Simulation summary

compound; case; method; remark; result
α-cristobalite SiO2(101) slab terminated by 4.9 single Si–OH groups per nm² of surface; "etch step (*O)3GeF + HF(g) → (*O)2GeF2 + *OH (HF breaking the Ge-O back bond; Ge in place of the reacting Si atom), supercell cross-section 1.63 nm²"; HSE06-D3(BJ)//r2SCAN+rVV10 with a ωB97M-V cluster correction; "r2SCAN+rVV10 missed its lab check on barriers; a lower path may exist"; "energy barrier from the adsorbed reactants to the transition state 1.47 eV; transition-state energy relative to the separated reactants 0.85 eV; reverse activation energy 1.04 eV"
dimerized Si0.5Ge0.5(100)-(2×1) with all dimer atoms singly capped by hydrogen; "etch step (*Ge)SiH3 → *GeH + SiH2(g) (SiH2 leaving; once the site has reacted with 2 H2), starting coordination of the Si site: 3 H at 1.48, 1.48, 1.49 Å + 1 Ge at 2.39 Å, scissile bonds 1.48 and 2.39 Å, A_cell = 1.22 nm²"; HSE06-D3(BJ)//r2SCAN+rVV10; "r2SCAN+rVV10 missed its lab check on barriers; a lower path may exist; may include the relief of strain in an etched pit; no saddle was found; one random arrangement of the alloy"; activation energy 3.02 eV
Si(100)-(2×1), with one H on each dimer atom; reaction Si-H* + AlCl3 → Si-AlCl2* + HCl (ligand exchange on a hydrogen-ended surface), 1.18 nm² cell; ωB97M-V//r2SCAN+rVV10; not checked against measurements; "activation barrier from the adsorbed state 1.73 eV; transition-state energy relative to the separated reactants 0.96 eV; backward barrier from the adsorbed products 0.49 eV; overall energy barrier including desorption (largest rise from any state to a later one) 1.74 eV"
amorphous WO3 with 4.1 OH per nm² (a model of tungsten's native oxide); reaction MoO2Cl2 → MoO2Cl* + Cl*, 1.46 nm² cell; optB88-vdW//r2SCAN+rVV10; "r2SCAN+rVV10 missed its lab check on barriers; one patch of a glass that a learned potential made; the saddle may be that of another motion"; "Ea from the adsorbed state 0.26 eV; transition-state energy relative to the separated reactants -0.50 eV"
β-Si3N4(0001) with 6.0 NH2 and 6.0 NH per nm²; "etch step (*N)2SiF2 + FNO(g) → (*N)SiF3 + *N(NO) (FNO breaking the Si-N back bond; once the site has reacted with 1 HF; the site also has a dative bond to *NH2), 1.50 nm² cell"; r2SCAN+rVV10; "this method missed its lab check on barriers; a lower path may exist"; "intrinsic activation energy (relative to the adsorbed reactant) 0.46 eV; transition-state energy relative to the separated reactants -0.02 eV; reverse activation energy 0.81 eV; overall barrier (largest rise from any state to a later one) 0.46 eV"
hydrogen-terminated 4H-SiC(0001) surface with one H bonded to each topmost Si; reaction Si-H* + Ru(EtCp)2 → Si-Ru(EtCp)* + EtCpH (Ru(EtCp)2 = bis(ethylcyclopentadienyl)ruthenium), simulation cell cross-section 0.98 nm²; HSE06-D3(BJ)//r2SCAN+rVV10; "r2SCAN+rVV10 missed its lab check on barriers; a lower path may exist; crowded by its periodic images; on the hexagonally stacked one of this polytype's two terraces; the saddle covers only part of the step; the saddle may be that of another motion"; Ea from the adsorbed state 3.53 eV
bare Ge0.875Sn0.125(001)-2×1 surface, epitaxially strained to germanium (−1.9%); reaction BH3(g) → BH2* + H* (dissociative adsorption) at the two atoms of one dimer (bare Ge and bare Ge), periodic surface cell, 2.56 nm²; HSE06-D3(BJ)//r2SCAN+rVV10; "r2SCAN+rVV10 missed its lab check on barriers; one random arrangement of the alloy"; "activation barrier from the adsorbed state 0.14 eV; transition-state energy relative to the separated reactants -1.28 eV"
a-HfO2 with a surface OH coverage of 6.7 per nm²; reaction OH* + BuSH → SBu* + H2O (BuSH = butanethiol), simulation cell cross-section 1.19 nm²; ωB97M-V//r2SCAN+rVV10; "r2SCAN+rVV10 missed its lab check on barriers; a lower path may exist; one patch of a glass that a learned potential made"; "Ea from the adsorbed state 0.65 eV; transition-state energy relative to the separated reactants -0.52 eV"
a-Al2O3 with a surface OH coverage of 7.2 per nm²; reaction aniline → NHPh* + H* (by N-H scission), simulation cell cross-section 1.11 nm²; ωB97M-V//r2SCAN+rVV10; "r2SCAN+rVV10 missed its lab check on barriers; one patch of a glass that a learned potential made; other bonds change too; the slab has a lower form"; "Ea from the adsorbed state 1.47 eV; transition-state energy relative to the separated reactants -0.07 eV"
clean Mo(110) surface; "reaction PhCOOH → C7H5O2* + H* (by O-H scission; PhCOOH = benzoic acid), simulation cell cross-section 1.12 nm²"; r2SCAN+rVV10; this method missed its lab check on barriers; "Ea from the adsorbed state 0.66 eV; transition-state energy relative to the separated reactants -3.58 eV"
Ru(0001) + 1.0 F nm⁻² (terrace); etch step *RuO3 + *F → RuO3F(g) (the Ru is an adatom, and takes F from the terrace), 1.01 nm^2 surface supercell; r2SCAN+rVV10; "not checked against measurements; other bonds change too"; activation energy 0.44 eV
amorphous TiO2 with 4.1 OH per nm², carrying the product of O-H* + Ru(PhEt)(Et-chd) → O-Ru(PhEt)(Et-chd·H)*; reaction Ru(PhEt)(Et-chd·H)* + H2 → RuH(PhEt)(Et-chd·H)* + H* (with that H on an atom that held the fragment), 1.46 nm² cell; optB88-vdW//r2SCAN+rVV10; "not checked against measurements; a lower path may exist; one patch of a glass that a learned potential made; the precursor's own reaction is doubtful"; "Ea from the adsorbed state 1.17 eV; transition-state energy relative to the separated reactants 1.04 eV"
hydroxylated monoclinic ZrO2(-111), with 4.5 bridging OH per nm²; reaction O-H* + Ru(chd)(CO)3 → O-Ru(CO)3(chd·H)* (Ru(chd)(CO)3 = tricarbonyl(1,3-cyclohexadiene)ruthenium), 1.33 nm² cell; HSE06-D3(BJ)//r2SCAN+rVV10; "r2SCAN+rVV10 missed its lab check on barriers; a lower path may exist"; "Ea from the adsorbed state 2.21 eV; transition-state energy relative to the separated reactants 1.21 eV"
hydrogen-free a-SiOC containing 9 at.% carbon (Si42C10O64 cell); reaction Si-C + NH3 → Si-NH2 + H-C of one molecule with one Si-C bond, for cleavage of one typical Si–C bond of length 1.97 Å, Si center bound to 3 O and 1 C, departing C bound to 4 Si, angles at C of 100°, 110° and 111° to the bond; PBE0-D3(BJ) on r2SCAN+rVV10 geometries; "barely checked against measurements; the glass is a bond-switching model; other bonds change too; probably about 0.2 eV too low, to judge by coupled cluster on molecules; includes the molecule's move from another atom, where it may react more easily"; reaction barrier measured from the molecule's most stable state beside the bond 1.87 eV